We ran optB88-vdW on Cd₃Zn₃S₂Te₄ (space group #156) (remark: doubtful: it includes the strain energy of another functional's geometry) and found that its formation energy is -0.49 eV/atom.
We ran DFT-PBEsol on ZrWSn₂Se₃S₅ (space group #1) and found that its formation energy is -0.64 eV/atom.
We ran rev-vdW-DF2 on SnPbInI₇ (space group #8) and found that its formation energy is -0.89 eV/atom.
We ran DFT-PBEsol on La₃SbTe₂ (space group #71) and found that its formation energy is -1.52 eV/atom.
We ran HSE06+D3(BJ) on Pt₂TeSSe₂ (space group #12) (remark: doubtful: it relaxed to a cell whose proportions differ from the given one's by over 8%) and found that its formation energy is -0.44 eV/atom.
When TaCoGe (space group #129) is calculated with BEEF-vdW, the formation energy is -0.32 eV/atom.
When Ga₄AsBi₃ (space group #160) is calculated with r2SCAN+SOC (remark: doubtful: it includes the strain energy of another functional's geometry), the formation energy is -0.06 eV/atom.
We ran N12 on Pt₇Ag (space group #225) and found that its formation energy is -0.01 eV/atom.
We ran DFT-PBEsol on LaSc₂Zn (space group #123) and found that its formation energy is -0.14 eV/atom.
When HfSnS₂Te₂ (space group #156) is calculated with rVV10, the formation energy is -0.61 eV/atom.
We ran DFT-PBEsol on CaCoSn (space group #129) and found that its formation energy is -0.35 eV/atom.
We ran MACE-MPA-0 (machine-learned potential) on EuCa₂Zn₂ (space group #65) and found that its formation energy is -0.20 eV/atom.
We ran DFT-PBEsol on CaCuNiP₂ (space group #119) and found that its formation energy is -0.79 eV/atom.
We ran DFT (LDA) on GaBNSb (space group #156) and found that its formation energy is -0.03 eV/atom.
When WSi₅C₆ (space group #21) is calculated with DFT-r2SCAN, the formation energy is 0.03 eV/atom.
We ran r2SCAN+SOC on Na2AlGaSe4 (space group I-42m) and found that its formation energy is -1.10 eV/atom.